Calculated properties

monoclinic CsGa3S5 in No. 14; r2SCAN+rVV10; electron density of states mass 0.39 m_e; effective density of conduction states at 300 K 6e+18 per cm³; distance to the next conduction band 0.19 eV; hole mass 3.6 m_e; hole density of states mass 4.1 m_e; effective density of valence states at 300 K 2.1e+20 per cm³
trigonal SrZn2N2 in No. 164; r²SCAN; electron density of states mass 0.14 m_e; effective density of conduction states at 300 K 1.2e+18 per cm³; distance to the next conduction band 2.39 eV; hole mass 0.76 m_e; hole density of states mass 1.5 m_e; effective density of valence states at 300 K 4.5e+19 per cm³
monoclinic Ga3O3N in No. 6; r²SCAN; electron density of states mass 0.26 m_e; effective density of conduction states at 300 K 3.4e+18 per cm³; distance to the next conduction band 2.54 eV; hole mass 5.9 m_e; hole density of states mass 7.8 m_e; effective density of valence states at 300 K 5.5e+20 per cm³
CaMgB2O5 in P21/c; r²SCAN; electron density of states mass 0.52 m_e; effective density of conduction states at 300 K 9.4e+18 per cm³; distance to the next conduction band 0.46 eV; hole mass 6.4 m_e; hole density of states mass 5.8 m_e; effective density of valence states at 300 K 3.5e+20 per cm³
Na2C2O4N8·3H2O in C2; r²SCAN; electron density of states mass 30 m_e; effective density of conduction states at 300 K 4e+21 per cm³; distance to the next conduction band 0.55 eV; hole mass 43 m_e; hole density of states mass 21 m_e; effective density of valence states at 300 K 2.3e+21 per cm³
rhombohedral Ag2Mn3Cl8 in No. 166; r2SCAN+U; electron density of states mass 0.40 m_e; effective density of conduction states at 300 K 6.4e+18 per cm³; distance to the next conduction band of its spin 0.18 eV; hole mass 4.0 m_e; hole density of states mass 5.1 m_e; effective density of valence states at 300 K 2.9e+20 per cm³
Dy3O4Br in Cmcm; r²SCAN; electron density of states mass 0.42 m_e; effective density of conduction states at 300 K 6.9e+18 per cm³; distance to the next conduction band 0.61 eV; hole mass 2.4 m_e; hole density of states mass 2.5 m_e; effective density of valence states at 300 K 9.7e+19 per cm³
monoclinic Gd2Si2O7 in No. 14; r²SCAN; electron density of states mass 47 m_e; effective density of conduction states at 300 K 8.1e+21 per cm³; distance to the next conduction band of its spin 0.00 eV; hole mass 3.3 m_e; hole density of states mass 3.0 m_e; effective density of valence states at 300 K 1.3e+20 per cm³
trigonal RbNaUBr6 in No. 163; r2SCAN+U; electron density of states mass 14 m_e; effective density of conduction states at 300 K 1.3e+21 per cm³; distance to the next conduction band of its spin 0.00 eV; distance to the conduction bottom of the other spin 1.00 eV; hole mass 24 m_e; hole density of states mass 14 m_e
NaCaCl3 in R-3; r2SCAN+rVV10; electron density of states mass 0.43 m_e; effective density of conduction states at 300 K 7.1e+18 per cm³; distance to the next conduction band 0.67 eV; hole mass 3.6 m_e; hole density of states mass 3.9 m_e; effective density of valence states at 300 K 1.9e+20 per cm³
monoclinic ScAsO3 in No. 15; r²SCAN; electron density of states mass 2.7 m_e; effective density of conduction states at 300 K 1.1e+20 per cm³; distance to the next conduction band 0.08 eV; hole mass 7.7 m_e; hole density of states mass 15 m_e; effective density of valence states at 300 K 1.5e+21 per cm³
tetragonal Ba2TmCu3O6 in No. 123; r²SCAN; electron density of states mass 2.4 m_e; effective density of conduction states at 300 K 9.2e+19 per cm³; distance to the next conduction band of its spin 0.00 eV; hole mass 3.1 m_e; hole density of states mass 9.1 m_e; effective density of valence states at 300 K 6.9e+20 per cm³
trigonal Ba2Mn2AlF11 in No. 145; r2SCAN+U; electron density of states mass 0.40 m_e; effective density of conduction states at 300 K 6.3e+18 per cm³; distance to the next conduction band of its spin 0.41 eV; distance to the conduction bottom of the other spin 0.07 eV; hole density of states mass 13 m_e; effective density of valence states at 300 K 1.2e+21 per cm³
orthorhombic Na3VO2S2 in No. 61; r²SCAN; electron density of states mass 14 m_e; effective density of conduction states at 300 K 1.3e+21 per cm³; distance to the next conduction band 0.00 eV; hole mass 14 m_e; hole density of states mass 13 m_e; effective density of valence states at 300 K 1.2e+21 per cm³
triclinic Fe3F8·2H2O in No. 2; r2SCAN+U; electron density of states mass 38 m_e; effective density of conduction states at 300 K 5.9e+21 per cm³; distance to the next conduction band of its spin 0.00 eV; distance to the conduction bottom of the other spin 0.01 eV; hole mass 37 m_e; hole density of states mass 14 m_e
trigonal CrSnTaO6 in No. 163; r2SCAN+U; electron density of states mass 4.1 m_e; effective density of conduction states at 300 K 2.1e+20 per cm³; distance to the next conduction band of its spin 0.00 eV; hole mass 5.6 m_e; hole density of states mass 6.8 m_e; effective density of valence states at 300 K 4.4e+20 per cm³
monoclinic LiNpF5 in No. 15; r²SCAN; electron density of states mass 46 m_e; effective density of conduction states at 300 K 7.9e+21 per cm³; distance to the next conduction band of its spin 0.02 eV; hole density of states mass 44 m_e; effective density of valence states at 300 K 7.3e+21 per cm³; distance to the next valence band of its spin 0.16 eV
monoclinic C15H17NO in No. 4; r2SCAN+rVV10; electron density of states mass 4.1 m_e; effective density of conduction states at 300 K 2.1e+20 per cm³; distance to the next conduction band 0.12 eV; hole mass 5.7 m_e; hole density of states mass 4.5 m_e; effective density of valence states at 300 K 2.4e+20 per cm³
monoclinic LaAs3S6 in No. 11; r2SCAN+rVV10; electron density of states mass 1.9 m_e; effective density of conduction states at 300 K 6.8e+19 per cm³; distance to the next conduction band 0.16 eV; hole mass 1.9 m_e; hole density of states mass 2.9 m_e; effective density of valence states at 300 K 1.2e+20 per cm³
trigonal NaIrAsO6 in No. 163; r²SCAN; electron density of states mass 3.1 m_e; effective density of conduction states at 300 K 1.4e+20 per cm³; distance to the next conduction band of its spin 0.00 eV; hole mass 5.4 m_e; hole density of states mass 8.5 m_e; effective density of valence states at 300 K 6.2e+20 per cm³
monoclinic Bi3ScTi3O12 in No. 7; r²SCAN; electron density of states mass 2.9 m_e; effective density of conduction states at 300 K 1.2e+20 per cm³; distance to the next conduction band 0.11 eV; hole mass 6.1 m_e; hole density of states mass 7.1 m_e; effective density of valence states at 300 K 4.8e+20 per cm³
monoclinic Fe2PoBr8 in No. 12; r2SCAN+U+rVV10; electron density of states mass 1.5 m_e; effective density of conduction states at 300 K 4.6e+19 per cm³; distance to the next conduction band of its spin 0.32 eV; hole mass 3.0 m_e; hole density of states mass 4.4 m_e; effective density of valence states at 300 K 2.3e+20 per cm³
monoclinic Na2CrH2F8 in No. 12; r2SCAN+U; electron density of states mass 20 m_e; effective density of conduction states at 300 K 2.2e+21 per cm³; distance to the next conduction band of its spin 2.47 eV; distance to the conduction bottom of the other spin 1.47 eV; hole mass 16 m_e; hole density of states mass 12 m_e
monoclinic PbAs2O4 in No. 14; r²SCAN; electron density of states mass 1.0 m_e; effective density of conduction states at 300 K 2.6e+19 per cm³; distance to the next conduction band 0.24 eV; hole mass 1.5 m_e; hole density of states mass 2.1 m_e; effective density of valence states at 300 K 7.5e+19 per cm³
Cs3Ca2CuCl9 in C2/m; r2SCAN+rVV10; electron density of states mass 3.5 m_e; effective density of conduction states at 300 K 1.7e+20 per cm³; distance to the next conduction band of its spin 4.73 eV; distance to the conduction bottom of the other spin 4.62 eV; hole mass 8.9 m_e; hole density of states mass 5.2 m_e
triclinic CsSnSe3 in No. 2; r2SCAN+rVV10; electron density of states mass 0.75 m_e; effective density of conduction states at 300 K 1.6e+19 per cm³; distance to the next conduction band 0.77 eV; hole mass 1.8 m_e; hole density of states mass 2.0 m_e; effective density of valence states at 300 K 7.1e+19 per cm³
orthorhombic KAgZnSe2 in No. 67; r2SCAN+rVV10; electron density of states mass 0.28 m_e; effective density of conduction states at 300 K 3.7e+18 per cm³; distance to the next conduction band 0.94 eV; hole mass 0.58 m_e; hole density of states mass 0.71 m_e; effective density of valence states at 300 K 1.5e+19 per cm³
monoclinic AlP3O9 in No. 9; r²SCAN; electron density of states mass 0.53 m_e; effective density of conduction states at 300 K 9.6e+18 per cm³; distance to the next conduction band 1.98 eV; hole mass 4.5 m_e; hole density of states mass 7.3 m_e; effective density of valence states at 300 K 5e+20 per cm³
Rb3ScNp2O9 in P-3m1; r²SCAN; electron density of states mass 7.2 m_e; effective density of conduction states at 300 K 4.8e+20 per cm³; distance to the next conduction band of its spin 0.00 eV; hole density of states mass 40 m_e; effective density of valence states at 300 K 6.3e+21 per cm³; distance to the next valence band of its spin 0.25 eV
orthorhombic FrCoAlF6 in No. 74; r2SCAN+U; electron density of states mass 40 m_e; effective density of conduction states at 300 K 6.4e+21 per cm³; distance to the next conduction band of its spin 0.94 eV; hole mass 32 m_e; hole density of states mass 23 m_e; effective density of valence states at 300 K 2.8e+21 per cm³
orthorhombic Na5FeO4 in No. 61; r2SCAN+U; electron density of states mass 0.50 m_e; effective density of conduction states at 300 K 8.8e+18 per cm³; distance to the next conduction band of its spin 0.34 eV; hole mass 23 m_e; hole density of states mass 17 m_e; effective density of valence states at 300 K 1.7e+21 per cm³
tetragonal LiAg2PO4 in No. 82; r²SCAN; electron density of states mass 0.48 m_e; effective density of conduction states at 300 K 8.4e+18 per cm³; distance to the next conduction band 4.53 eV; hole mass 3.0 m_e; hole density of states mass 8.7 m_e; effective density of valence states at 300 K 6.5e+20 per cm³